Mg2RuH6 [Fm-3m, no. 225] by r2SCAN meta-GGA => theoretical density 3.59 g/cc, energy relative to the most stable decomposition products -94 meV atom⁻¹, cohesive energy 3.04 eV atom⁻¹